Relaxed structures from a DFT study of these cases:
- Sb in place of one Si atom in the top plane of the Si/Ti-terminated C54-TiSi2(131) surface; axes a < b < c
- Sb in place of one Si atom 0.5 Å below the Si/Ti-terminated C54-TiSi2(131) surface; axes a < b < c
- Sb in place of one Si atom 2.8 Å below the Si/Ti-terminated C54-TiSi2(131) surface; axes a < b < c
- Sb in place of one Si atom 4.6 Å below the Si/Ti-terminated C54-TiSi2(131) surface; axes a < b < c

They can include metastable forms, forms that only their symmetry keeps from distorting, and reference structures, such as a clean host or a free molecule. Many lattices were held, and may come from another functional. Learned potentials proposed many of the starting structures, and made any amorphous part.

A slab (1 Sb, 39 Si and 20 Ti atoms), relaxed in rev-vdW-DF2 with the first 18 atoms held:
60
Lattice="8.3057 0 0 -4.139 8.8658 0 0 0 23.3" pbc="T T F"
Si -1.577 3.965 5.5
Si 1.216 3.954 5.54
Ti 3.972 3.96 5.52
Ti -2.25 8.393 5.52
Si 0.507 8.398 5.5
Si 3.299 8.387 5.54
Si 0.493 1.588 6.075
Si 3.285 1.577 6.115
Ti 6.042 1.582 6.095
Ti -0.18 6.015 6.095
Si 2.576 6.021 6.075
Si 5.368 6.01 6.115
Ti -0.194 3.316 7.821
Si 2.562 3.321 7.801
Si 5.355 3.31 7.841
Si -0.868 7.743 7.841
Ti 1.889 7.749 7.821
Si 4.646 7.754 7.801
Si 4.607 0.957 8.325
Si -1.614 5.389 8.322
Ti 1.867 0.941 8.363
Si 7.421 0.932 8.385
Si 1.2 5.363 8.383
Ti 3.948 5.374 8.362
Si 1.183 2.663 10.133
Ti 3.945 2.673 10.103
Si 6.706 2.671 10.092
Ti -2.272 7.105 10.104
Si 0.479 7.101 10.103
Si 3.271 7.097 10.128
Si 0.475 0.301 10.674
Si 3.251 0.295 10.684
Ti 6.007 0.296 10.68
Ti -0.213 4.729 10.686
Si 2.543 4.738 10.663
Si 5.336 4.732 10.68
Ti -0.218 2.035 12.422
Si 2.542 2.026 12.382
Si 5.334 2.02 12.428
Ti 1.878 6.453 12.445
Si 4.638 6.477 12.373
Si -0.877 6.438 12.466
Si -1.641 4.074 12.944
Si 0.466 8.527 12.931
Si 1.207 4.044 13.037
Ti 3.923 4.098 12.952
Si 3.27 8.511 12.977
Ti -2.268 8.524 13.066
Ti 3.932 1.414 14.649
Si 6.571 1.441 14.641
Si 0.391 5.825 14.634
Si 1.209 1.455 14.73
Ti -2.3 5.818 14.65
Si 3.307 5.79 14.731
Si 4.439 7.973 15.12
Ti -0.291 3.447 15.232
Ti 1.84 7.872 15.187
Si 2.52 3.509 15.257
Si 5.237 3.522 15.265
Sb -1.008 7.975 15.857

A slab (1 Sb, 39 Si and 20 Ti atoms), relaxed in rev-vdW-DF2 with the first 18 atoms held:
60
Lattice="8.3057 0 0 -4.139 8.8658 0 0 0 23.3" pbc="T T F"
Si -1.577 3.965 5.5
Si 1.216 3.954 5.54
Ti 3.972 3.96 5.52
Ti -2.25 8.393 5.52
Si 0.507 8.398 5.5
Si 3.299 8.387 5.54
Si 0.493 1.588 6.075
Si 3.285 1.577 6.115
Ti 6.042 1.582 6.095
Ti -0.18 6.015 6.095
Si 2.576 6.021 6.075
Si 5.368 6.01 6.115
Ti -0.194 3.316 7.821
Si 2.562 3.321 7.801
Si 5.355 3.31 7.841
Si -0.868 7.743 7.841
Ti 1.889 7.749 7.821
Si 4.646 7.754 7.801
Si 4.605 0.958 8.331
Si -1.612 5.387 8.318
Ti 1.865 0.939 8.363
Si 7.422 0.933 8.384
Si 1.198 5.365 8.381
Ti 3.949 5.375 8.36
Si 1.187 2.657 10.139
Ti 3.941 2.667 10.122
Si 6.701 2.67 10.084
Ti -2.278 7.109 10.094
Si 0.48 7.103 10.096
Si 3.271 7.096 10.13
Si 0.469 0.298 10.679
Si 3.241 0.297 10.706
Ti 6.011 0.296 10.685
Ti -0.205 4.722 10.684
Si 2.543 4.74 10.654
Si 5.341 4.732 10.671
Ti -0.238 2.026 12.414
Si 2.525 2.021 12.44
Si -0.882 6.461 12.438
Ti 1.886 6.456 12.441
Si 4.645 6.478 12.365
Si 5.353 2.007 12.456
Si -1.635 4.08 12.931
Ti 3.936 4.096 12.935
Si 0.453 8.516 12.931
Si 1.18 4.039 13.02
Ti -2.3 8.533 13.072
Si 3.321 8.502 13.07
Ti -2.268 5.804 14.642
Ti 3.955 1.363 14.691
Si 6.634 1.392 14.687
Si 0.392 5.815 14.651
Si 3.309 5.783 14.728
Si 2.541 3.535 15.117
Ti -0.275 3.441 15.223
Si 5.288 3.475 15.234
Si 4.494 7.802 15.241
Si -0.869 7.867 15.246
Ti 1.809 7.853 15.2
Sb 1.39 1.253 15.966

A slab (1 Sb, 39 Si and 20 Ti atoms), relaxed in rev-vdW-DF2 with the first 18 atoms held:
60
Lattice="8.3057 0 0 -4.139 8.8658 0 0 0 23.3" pbc="T T F"
Si -1.577 3.965 5.5
Si 1.216 3.954 5.54
Ti 3.972 3.96 5.52
Ti -2.25 8.393 5.52
Si 0.507 8.398 5.5
Si 3.299 8.387 5.54
Si 0.493 1.588 6.075
Si 3.285 1.577 6.115
Ti 6.042 1.582 6.095
Ti -0.18 6.015 6.095
Si 2.576 6.021 6.075
Si 5.368 6.01 6.115
Ti -0.194 3.316 7.821
Si 2.562 3.321 7.801
Si 5.355 3.31 7.841
Si -0.868 7.743 7.841
Ti 1.889 7.749 7.821
Si 4.646 7.754 7.801
Si 4.608 0.956 8.326
Si -1.613 5.389 8.321
Ti 1.862 0.939 8.371
Si 7.424 0.928 8.388
Si 1.198 5.366 8.375
Ti 3.948 5.374 8.357
Si 1.182 2.657 10.144
Ti 3.947 2.669 10.108
Si 6.711 2.662 10.102
Ti -2.279 7.114 10.093
Si 0.481 7.1 10.085
Si 3.272 7.095 10.132
Si 2.54 4.732 10.649
Si 0.461 0.307 10.696
Si 3.249 0.296 10.689
Ti 6.008 0.287 10.678
Ti -0.208 4.726 10.678
Si 5.343 4.735 10.671
Si 2.561 2.025 12.396
Si 5.356 1.999 12.448
Si -0.882 6.455 12.426
Ti 1.868 6.455 12.408
Si 4.632 6.486 12.358
Ti -0.193 2.004 12.52
Si -1.636 4.077 12.906
Ti 3.944 4.098 12.914
Si 0.451 8.51 12.926
Si 1.217 4.054 13.039
Ti -2.303 8.526 13.032
Si 3.299 8.468 13.111
Ti -2.282 5.818 14.619
Si 3.281 5.824 14.638
Ti 3.945 1.372 14.661
Si 6.52 1.431 14.683
Si 0.385 5.843 14.652
Ti -0.362 3.506 15.219
Si 2.688 3.585 15.236
Si -0.886 7.88 15.237
Ti 1.799 7.859 15.233
Sb 1.218 1.306 15.318
Si 5.232 3.509 15.258
Si 4.493 7.672 15.471

A slab (1 Sb, 39 Si and 20 Ti atoms), relaxed in rev-vdW-DF2 with the first 18 atoms held:
60
Lattice="8.3057 0 0 -4.139 8.8658 0 0 0 23.3" pbc="T T F"
Si -1.577 3.965 5.5
Si 1.216 3.954 5.54
Ti 3.972 3.96 5.52
Ti -2.25 8.393 5.52
Si 0.507 8.398 5.5
Si 3.299 8.387 5.54
Si 0.493 1.588 6.075
Si 3.285 1.577 6.115
Ti 6.042 1.582 6.095
Ti -0.18 6.015 6.095
Si 2.576 6.021 6.075
Si 5.368 6.01 6.115
Ti -0.194 3.316 7.821
Si 2.562 3.321 7.801
Si 5.355 3.31 7.841
Si -0.868 7.743 7.841
Ti 1.889 7.749 7.821
Si 4.646 7.754 7.801
Si 4.608 0.956 8.329
Si -1.612 5.391 8.317
Ti 1.865 0.94 8.355
Si 7.423 0.932 8.378
Si 1.198 5.365 8.39
Ti 3.947 5.374 8.366
Si 1.194 2.659 10.131
Ti 3.942 2.676 10.113
Si 6.708 2.668 10.073
Ti -2.269 7.107 10.107
Si 0.489 7.1 10.108
Si 3.274 7.091 10.14
Si 0.468 0.298 10.663
Si 3.248 0.304 10.701
Ti 6.023 0.289 10.688
Ti -0.204 4.714 10.681
Si 2.545 4.739 10.675
Si 5.341 4.729 10.672
Ti -0.243 2.033 12.389
Si 5.289 2.026 12.372
Si 4.654 6.461 12.375
Si 2.479 2.046 12.465
Si -0.861 6.422 12.464
Ti 1.891 6.468 12.477
Si 0.439 8.51 12.918
Si -1.635 4.05 12.95
Si 1.181 4.059 13.027
Ti 3.932 4.105 12.969
Ti -2.268 8.513 12.961
Si 3.367 8.507 13.121
Ti 3.879 1.374 14.641
Si 6.533 1.431 14.574
Ti -2.264 5.733 14.671
Si 0.355 5.81 14.738
Si 3.334 5.836 14.789
Ti -0.184 3.314 15.206
Si 2.535 3.544 15.172
Si -3.507 7.9 15.245
Ti 1.78 7.911 15.228
Si 5.25 3.44 15.319
Si -0.99 7.904 15.259
Sb 7.69 0.711 16.835

A slab (1 Sb, 39 Si and 20 Ti atoms), relaxed in rev-vdW-DF2 with the first 18 atoms held:
60
Lattice="8.3057 0 0 -4.139 8.8658 0 0 0 23.3" pbc="T T F"
Si -1.577 3.965 5.5
Si 1.216 3.954 5.54
Ti 3.972 3.96 5.52
Ti -2.25 8.393 5.52
Si 0.507 8.398 5.5
Si 3.299 8.387 5.54
Si 0.493 1.588 6.075
Si 3.285 1.577 6.115
Ti 6.042 1.582 6.095
Ti -0.18 6.015 6.095
Si 2.576 6.021 6.075
Si 5.368 6.01 6.115
Ti -0.194 3.316 7.821
Si 2.562 3.321 7.801
Si 5.355 3.31 7.841
Si -0.868 7.743 7.841
Ti 1.889 7.749 7.821
Si 4.646 7.754 7.801
Si 4.605 0.956 8.321
Si -1.615 5.393 8.326
Ti 1.866 0.941 8.377
Si 7.438 0.918 8.367
Si 1.199 5.363 8.386
Ti 3.948 5.37 8.37
Si 6.734 2.674 10.018
Si 1.184 2.665 10.141
Ti 3.935 2.681 10.092
Ti -2.277 7.111 10.108
Si 0.48 7.096 10.103
Si 3.277 7.082 10.136
Ti 6.026 0.258 10.646
Si 0.454 0.309 10.685
Si 3.246 0.3 10.707
Ti -0.216 4.732 10.699
Si 2.536 4.742 10.678
Si 5.334 4.739 10.703
Si 2.46 2.075 12.409
Si -0.936 6.462 12.419
Si 4.616 6.5 12.4
Ti -0.179 2.037 12.491
Sb 5.348 2.004 12.502
Ti 1.87 6.463 12.462
Si -1.515 4.173 13.009
Ti 3.884 4.164 13.016
Ti -2.31 8.55 13.001
Si 1.205 4.095 13.114
Si 0.368 8.384 13.08
Si 3.282 8.497 13.11
Ti 3.903 1.36 14.747
Ti -2.318 5.822 14.691
Si 0.328 5.887 14.72
Si 1.226 1.409 14.788
Si 3.29 5.866 14.774
Si 6.622 1.408 14.992
Ti -0.264 3.466 15.287
Si 2.517 3.498 15.301
Si 5.23 3.504 15.346
Ti 1.784 7.866 15.294
Si 4.598 7.932 15.294
Si -1.03 7.93 15.367

A slab (1 Sb, 39 Si and 20 Ti atoms), relaxed in rev-vdW-DF2 with the first 18 atoms held:
60
Lattice="8.3057 0 0 -4.139 8.8658 0 0 0 23.3" pbc="T T F"
Si -1.577 3.965 5.5
Si 1.216 3.954 5.54
Ti 3.972 3.96 5.52
Ti -2.25 8.393 5.52
Si 0.507 8.398 5.5
Si 3.299 8.387 5.54
Si 0.493 1.588 6.075
Si 3.285 1.577 6.115
Ti 6.042 1.582 6.095
Ti -0.18 6.015 6.095
Si 2.576 6.021 6.075
Si 5.368 6.01 6.115
Ti -0.194 3.316 7.821
Si 2.562 3.321 7.801
Si 5.355 3.31 7.841
Si -0.868 7.743 7.841
Ti 1.889 7.749 7.821
Si 4.646 7.754 7.801
Si 4.615 0.949 8.33
Si 7.431 0.911 8.346
Si -1.591 5.415 8.266
Ti 1.87 0.935 8.388
Si 1.198 5.362 8.392
Ti 3.931 5.383 8.36
Ti 3.906 2.629 10.104
Si 6.818 2.566 10.081
Si 0.473 7.098 10.112
Ti -2.261 7.17 10.096
Si 1.189 2.641 10.157
Si 3.247 7.104 10.151
Si 0.447 0.3 10.711
Si 3.26 0.297 10.733
Ti 5.995 0.289 10.718
Ti -0.19 4.713 10.727
Si 2.455 4.732 10.692
Sb 5.338 4.734 10.75
Si 2.538 2.059 12.421
Ti -0.21 2.031 12.482
Si 5.336 2.004 12.509
Si -0.883 6.445 12.517
Ti 1.858 6.466 12.492
Si 4.541 6.558 12.596
Si 0.427 8.513 12.99
Ti -2.302 8.554 13.001
Si -1.595 4.041 13.109
Si 1.205 4.064 13.131
Ti 3.906 4.111 13.067
Si 3.221 8.548 13.097
Ti 3.931 1.395 14.701
Ti -2.297 5.822 14.729
Si 0.344 5.868 14.733
Si 1.219 1.395 14.773
Si 6.573 1.447 14.764
Si 3.276 5.831 14.849
Ti -0.257 3.438 15.33
Si 2.507 3.48 15.335
Ti 1.784 7.888 15.289
Si 4.601 7.928 15.296
Si -0.998 7.958 15.319
Si 5.236 3.517 15.373
